[r2SCAN meta-GGA] LiNaO in P4/nmm, No. 129: formation energy from the elements = -1.42 eV atom⁻¹
[PET-MAD-S 1.6 (machine-learned potential)] NaAuF2 in P21/m, No. 11 (remark: doubtful): formation energy from the elements = -1.81 eV atom⁻¹
[PET-MAD-S 1.6+D3(BJ) (machine-learned potential)] Cd3Hg3Se2Te4 in C222, No. 21: formation energy from the elements = -0.40 eV atom⁻¹
[PET-OMat-S (machine-learned potential)] ReNbB2 in Amm2, No. 38: formation energy from the elements = -0.44 eV atom⁻¹
[mBEEF] NaMgTeI in P3m1, No. 156: formation energy from the elements = -1.22 eV atom⁻¹
[PET-OMAD-S (machine-learned potential)] Mg6Ir2Au in P-3m1, No. 164: formation energy from the elements = -0.30 eV atom⁻¹
[r2SCAN meta-GGA] ScTaP2 in I41/amd: formation energy from the elements = -1.13 eV atom⁻¹
[r²SCAN+rVV10] AcZn2PN4 in I-42m, No. 121: formation energy from the elements = -0.87 eV atom⁻¹
[RPA@r²SCAN] ZrNbCN in P4/mmm (remark: doubtful: it includes the strain energy of another functional's geometry): formation energy from the elements = -1.20 eV atom⁻¹
[LAK] Mg4Ag3PtSb4 in P-43m, No. 215: formation energy from the elements = -0.29 eV atom⁻¹
[MACE-MPA-0 (machine-learned potential)] Ca2La4CoNi3 in Cm: formation energy from the elements = -0.22 eV atom⁻¹
[rSCAN] HfRu2In in Fm-3m (remark: doubtful: it includes the strain energy of another functional's geometry): formation energy from the elements = -0.50 eV atom⁻¹
[rMS-RPBEl] SrAgCuSi2 in I-4m2: formation energy from the elements = -0.25 eV atom⁻¹
[DFT (PBEsol)] SrAuBi in I41md: formation energy from the elements = -0.65 eV atom⁻¹
[HSE06 hybrid DFT] La3MoO6 in R-3, No. 148 (remark: not the ground state): formation energy from the elements = -3.06 eV atom⁻¹
[DFT (PBEsol)] Na2LiBrI2 in Cmcm, No. 63: formation energy from the elements = -1.47 eV atom⁻¹